First-principles data

At the transition-state theory on r2SCAN+rVV10 (no better than guessing on published processes) level, the initial uptake of (ethylcyclopentadienyl)(pyrrolyl)ruthenium after the inhibitor aniline (100 Pa; a layer with a one-molecule gap in each cell wherever it stays) on pristine Ru(0001) against a methylated amorphous SiO2 model of SiOCH bearing 2.8 Si-CH3 and 1.4 OH groups per nm² (p_precursor = 10 Pa) (remark: this method missed its lab check on sticking probabilities; first steps on ideal surfaces, not a film's selectivity; one patch of a glass that a learned potential made; the slab may have a lower form; this approach missed its lab check on selectivity; uptake on Ru(0001) may be too high; uptake on SiOCH is rough) shows a log10 of the uptake rate ratio of Ru(0001) to SiOCH at 150 °C of 13.9, a log10 of the uptake rate ratio of Ru(0001) to SiOCH at 250 °C of 11.4 and a log10 of the uptake rate ratio of Ru(0001) to SiOCH at 350 °C of 9.7.
According to harmonic transition-state theory on RPBE//rev-vdW-DF2, the reaction Hf(Cp)* → Hf(cyclo[CCHCHCHCH])* + H* on Si-terminated HfSi(210) (axes b < c < a) has a log10 k_fwd (s⁻¹) at 200 °C of 2.6, a log10 k_fwd (s⁻¹) at 300 °C of 4.3, a log10 k_fwd (s⁻¹) at 400 °C of 5.5 and a log10 of the reverse rate constant in s⁻¹ at 300 °C, per site at unit coverages of 10.5.
At the DFT (r2SCAN) level, an O atom (bonded to 1 In and 3 Zn; 2.91 Å from the defect) at interstitial H (charge -1; as H on metal; nearest metals Zn at 1.6 Å, Zn at 1.7 Å, Zn at 2.4 Å, Zn at 2.6 Å and Zn at 3.1 Å) in amorphous In-Zn-O with In:Zn = 1:5 (remark: such values missed their lab check; a learned potential made the glass; usually not the lowest form at this charge) shows an electric quadrupole coupling constant C_Q of the O-17 nucleus of -2.82 MHz and an asymmetry parameter of the nuclear quadrupole interaction of 0.45.
At the r2SCAN+rVV10 level, the reaction SiH4(g) → SiH3* + H* (dissociative adsorption) at the two atoms of one dimer (bare Ge and bare Ge) on clean Ge(001)-2×1, strained by +1.5% in its plane (2.64 nm² cell) shows a length of the newly formed Si-Ge bond in the product of 2.37 Å and a length of the newly formed H-Ge bond in the product of 1.54 Å.
At the DFT (r2SCAN) level, an O atom (bonded to 1 In, 1 Ga and 2 Zn; 2.54 Å from the defect) at interstitial H (charge -1; as H on metal; nearest metals Ga at 1.8 Å, In at 1.9 Å, Ga at 2.7 Å, Zn at 3.0 Å and In at 3.1 Å) in amorphous InGaZnO4 (remark: such values missed their lab check; a learned potential made the glass; usually not the lowest form at this charge) shows an electric quadrupole coupling constant C_Q of the O-17 nucleus of -2.42 MHz and an asymmetry parameter of the nuclear quadrupole interaction of 0.41.
According to DFT (r2SCAN), a Ga atom (neighbours O at 1.84, 1.85 and 1.85 Å; nearest metal Zn at 3.01 Å; 1.9 Å from the defect) with the most spin in its sphere at an O vacancy (charge +1; the missing O was bonded to 1 In, 1 Ga and 2 Zn; nearest metals Ga at 1.9 Å, Zn at 2.2 Å, Zn at 2.2 Å, In at 2.9 Å and Ga at 3.2 Å) in amorphous In-Ga-Zn oxide (In:Ga:Zn = 4:2:3) (remark: not checked against measurements; a learned potential made the glass; this method's Ga and In couplings were 30 to 70% too small in two measured radicals; the isotropic part lacks core polarization; this form is never the stable one in HSE06) has an isotropic component of the ⁶⁹Ga hyperfine coupling tensor of 1271 MHz, a smallest-magnitude ⁶⁹Ga A-tensor principal value of 1209 MHz, a principal value of A(⁶⁹Ga) with the second-largest magnitude of 1211 MHz and a ⁶⁹Ga HFC tensor principal value of greatest magnitude of 1393 MHz.
At the transition-state theory with Eckart tunneling on PW6B95-D3(BJ)//ωB97X-D3(BJ) level, the addition reaction WOF4 + SiH4 → W(SiH3)(OH)F4 in the gas phase (remark: not checked against measurements; may be far slower at low pressure) shows a log10 of the bimolecular rate constant in cm³/(molecule·s) at 100 °C (high-pressure limit) of -41.2, a log10 of the bimolecular rate constant in cm³/(molecule·s) at 200 °C (high-pressure limit) of -35.3, a log10 of the bimolecular rate constant in cm³/(molecule·s) at 300 °C (high-pressure limit) of -31.4 and a log10 of the bimolecular rate constant in cm³/(molecule·s) at 400 °C (high-pressure limit) of -28.5.
At the r2SCAN+rVV10 level, polar orthorhombic (Pca21) HfO2 with Al on 3.12% of the cation sites, Gd on 3.12% of the cation sites and compensating vacancies on 1.56% of the O sites (stress-free, one quasi-random Hf30AlGdO63 cell) shows a volume/cation of 33.37 Å³ and a mean polar off-site displacement of the anion sublattice from fluorite of 0.256 Å.
At the ωB97X-D3(BJ) level, the product complex for the gas-phase ligand-exchange reaction Nb(CH3O)5 + Al(CH3)3 → Nb(CH3O)4(CH3) + Al(CH3O)(CH3)2 (multiplicity: singlet) shows an entropy relative to the separated reactants at 298 K and 1 bar of -207.6 J/(mol K), an additional inter-reactant O–Al bond distance of 1.83 Å, a MBO of the extra O–Al bond between the two reactants of 0.63 and a Hirshfeld fragment charge (first reactant) of 0.19 e.
At the HSE06 on r2SCAN geometries level, an O atom (bonded to 1 Ga and 3 Zn; 2.65 Å from the defect) at an O vacancy holding one H (charge +1; as H on metal; the missing O was bonded to 2 Ga and 1 Zn; nearest metals Ga at 1.7 Å, Zn at 2.9 Å, Ga at 3.0 Å, Zn at 3.4 Å and Zn at 3.4 Å) in amorphous Ga-Zn-O with Ga:Zn = 1:2 (remark: such values missed their lab check; a learned potential made the glass) shows an electric quadrupole coupling constant C_Q of the O-17 nucleus of 2.40 MHz.
At the harmonic transition-state theory on RPBE//rev-vdW-DF2 level, the reaction Co(iPr-dad)* → Co(CH3CH(CH3)NCHCNCH(CH3)CH3)* + H* on Si-terminated CoSi2(111) (iPr-dad: 1,4-diisopropyl-1,4-diazabutadiene) (remark: the barrier may be too low, as DFT didn't follow the whole path) shows a log10 k_fwd (s⁻¹) at 200 °C of 4.4, a log10 k_fwd (s⁻¹) at 300 °C of 6.0, a log10 k_fwd (s⁻¹) at 400 °C of 7.1 and a log10 of the reverse rate constant in s⁻¹ at 300 °C, per site at unit coverages of 1.5.
At the rev-vdW-DF2 level, Al adatom defect on a suspended 1T-SnSe2 monolayer (remark: a shallow level, mostly set by the cell's size; depends on the cell's size; such values missed their lab check) shows a donor level (0/1+) above E_v of 0.39 eV, a donor level (0/1+) below E_c of 0.32 eV and an ε(+1/0) vs. vacuum of -5.79 eV.
According to optB88-vdW//rev-vdW-DF2, BO/Mo(110) (remark: the same calculation in rev-vdW-DF2 missed its lab check) has a ΔE_form with BH3, H2O and H2 gases as the energy reference of -2.54 eV.
According to ωB97M-V/SMD//B3LYP-D4 with no outer waters, aqueous [Mg(HO2)(H2O)5]⁺ (octahedral, singlet, ligand bound by 1 O, protonated at O; ligand, in any protonation state: peroxide) has a highest occupied MO energy of -9.200 eV, a LUMO eigenvalue (state may have diffuse character) of 0.483 eV, a ΔG_solv (implicit solvent) of -356.3 kJ mol⁻¹ and a dipole moment μ about the centre of mass of 8.72 D.
At the PBE0-D3(BJ)/SMD//B3LYP-D4 with 12 explicit outer waters level, the aqueous half-reaction [Au(OH)(H2O)3]²⁺ + 2 e⁻ ⇌ [Au(OH)(H2O)] + 2 H2O (remark: the method's mean absolute error on like measurements is 0.19 V) shows a standard half-cell reduction potential versus SHE of 1.26 V.
At the HSE06 on r2SCAN+rVV10 geometries level, Pca2₁ HfO2 with 6.25% Sr on cation sites and compensating vacancies on 3.12% of O sites, dopants filling adjacent cation planes perpendicular to the b axis in turn (zero stress, Hf30Sr2O62 supercell, homogeneous polarization switching via the tetragonal phase) (remark: not checked against measurements; the tetragonal structure is no minimum here, so the path may pass by others) shows an activation barrier for ferroelectric switching of 92.3 meV per formula unit.